RPBE run on CoNi(100) surface in Pmma finished: RPBE adsorption energy of O = 0.14 eV
RPBE run on Ta3MoNi2B4(001) surface in Cm finished: RPBE adsorption energy of O = -1.76 eV